Simulation summary

| formula | space group | case | functional | remark | result |
|---|---|---|---|---|---|
| bare Ta(110) | - | surface Ta atom (bonded to H and 10 Ta; level with the adsorbate-free surface's top heavy atom; one of 4 alike) beside the adsorbed product of the step SiH3* → SiH2* + H* (earlier: SiH4 dissociates at its bond to H), coverage 0.81 per nm² | r2SCAN+rVV10 | the product may have lower forms | Ta–H bond length 2.02 angstrom; min. Ta-Ta bond distance 2.76 angstrom; maximum Ta–Ta bond length 3.34 angstrom |
| HfO2 on InGa3Zn2O8 (both amorphous) | - | O atom (bonded to 1 Ga at 1.90 Å and 2 Hf at 2.01 to 2.05 Å; 0.7 Å into the amorphous HfO2 from the interface) in a stack | HSE06 ΔSCF | atoms' shifts narrowly missed their lab check; one small model of the interface | O 1s chemical shift from the average binding energy in the bulk-like region of the amorphous HfO2 0.96 eV |
| gaseous SnPhCl3 | - | name: trichloro(phenyl)tin | G0W0@ωB97X-D3(BJ)//ωB97X-D3(BJ) | not checked against measurements | binding energy of occupied level 8, counted from the highest, with levels of like energy grouped 13.5 eV; binding energy of occupied level 9, counted from the highest, with levels of like energy grouped 14.3 eV; binding energy of occupied level 10, counted from the highest, with levels of like energy grouped 15.2 eV; binding energy of occupied level 11, counted from the highest, with levels of like energy grouped 15.7 eV; binding energy of occupied level 12, counted from the highest, with levels of like energy grouped 16.0 eV; binding energy of occupied level 13, counted from the highest, with levels of like energy grouped 16.8 eV |
| amorphous 10:1:1 indium-gallium-zinc oxide | - | O atom (neighbours In at 2.15 Å (which has 5 O), In at 2.23 Å (5 O), In at 2.29 Å (6 O), In at 2.33 Å (5 O)), pristine structure from quench run 6, 1 eV line broadening, absolute energy scale set by the measured peak of ZnO | LAK with a full core hole on r2SCAN geometries | not checked against measurements; a learned potential made the glass | maximum cross-section σ_max of the 1st of 2 O K-edge absorption peaks 1.17 Mb; absolute height of the 2nd of 2 peaks in the oxygen K-edge absorption spectrum 0.89 Mb |
| HfO2:Tb (18.8 cat%) in the monoclinic P21/c phase with compensating V_O on 4.69% of sites | - | fully relaxed, single Hf26Tb6O61 SQS | r2SCAN+rVV10 | not checked against measurements | ⟨ε∞⟩ 4.43 |
| COOH* on CO-precovered Mo(110), 7.1 CO nm⁻² | - | cell cross-section 1.12 nm^2 | optB88-vdW//rev-vdW-DF2 | the same calculation in rev-vdW-DF2 missed its lab check on clean surfaces | energy of formation from H2O(g), CH4(g) and H2(g) 0.41 eV; coverage-induced change in adsorption energy from the clean surface (positive if weaker) -0.10 eV |
| Mo3Si | Pm-3n, #223 | titanium-on-molybdenum substitution, chemical-potential range limited by precipitation of the pure elements or by vacancies forming spontaneously, without other compounds as competing phases | PBEsol on r2SCAN geometries | not checked against measurements | Ti impurity formation energy in the Mo-rich limit, referenced to bulk Ti -0.91 eV; Ti impurity formation energy in the Si-rich limit, referenced to bulk Ti -1.40 eV |
| bare amorphous Al2O3 substrate | - | surface O atom (bonded to 3 Al, and to Ti of the adsorbate; 0.5 Å below the adsorbate-free surface's top heavy atom) beside intact adsorbed TiCl4, surface concentration Γ = 0.90 nm⁻² | PBEsol ΔSCF on r2SCAN+rVV10 geometries | its lab check passed, but had no case like this; one small patch, and a learned potential made the glass; at best metastable, as a reacted form is lower | BE(O 1s) relative to E_vac of the surface prior to adsorption (single-line experimental calibration) 537.02 eV; ΔBE(O 1s) vs. the substrate peak 0.13 eV |
| Al2O3 on In3GaZn2O8 (both amorphous) | - | In atom (bonded to 4 O at 1.98 to 2.20 Å; 3.3 Å from the defect's centre; 6.7 Å into the amorphous In3GaZn2O8 from the other interface) at an O vacancy (charge 0; 6.8 Å into the amorphous In3GaZn2O8 from the interface) in a stack | HSE06 ΔSCF | atoms' shifts narrowly missed their lab check; one small model of the interface; includes a wider rearrangement of the stack; atoms move off their sites | ΔBE(In 3d) vs. the interior mean of defect-free amorphous In3GaZn2O8 0.12 eV |
| TiSi2 | Fddd, #70 | vacancy-mediated migration of scandium, substitutional on the Ti site, paired with V_Ti, lattice parameters a < b < c | DFT (r2SCAN) | not checked against measurements; an upper bound; activation energies built on it missed their lab check | diffusion barrier along [101] 3.95 eV; upper bound on the 3D migration barrier 4.00 eV; peak energy of the highest impurity–vacancy exchange step, measured from the most strongly bound impurity–vacancy pair 3.27 eV |
| HfSiO4 | I4_1/amd, #141 | platinum-on-hafnium substitution, dopant-favourable growth limit, (Δμ_Pt, Δμ_Hf) = (0, -9.45) eV with respect to the elements | r2SCAN with HSE06 band edges | not checked against measurements | formation energy (charge +2, Fermi level at VBM) 3.21 eV; formation energy (charge 0, Fermi level at VBM) 3.72 eV; formation energy (charge -1, Fermi level at VBM) 6.61 eV; formation energy (charge -2, Fermi level at VBM) 10.63 eV; formation energy (charge -3, Fermi level at VBM) 16.23 eV; defect formation energy at mid-gap 2.99 eV |
| shorted MIM capacitor with a wurtzite Al0.67Sc0.33N(0001) dielectric and Mo(110) electrodes | - | 8 cation planes thick, ordered alloy with zigzag chains of the rarer cation, bcc Mo strained to fit the film, abrupt single-domain model, with Ta in place of the metal of the electrode's first plane at its top interface, polarized toward the top interface | TASK on r2SCAN+rVV10 geometries | the same calculation in HSE06 missed its lab check | n-type Schottky barrier with polarisation pointing away from the interface 1.39 eV; conduction-band offset from the electrode Fermi level (P toward the interface) 1.85 eV; Φp (P pointing away from the interface) 2.60 eV; hole Schottky barrier height with polarization pointing toward the interface 2.14 eV |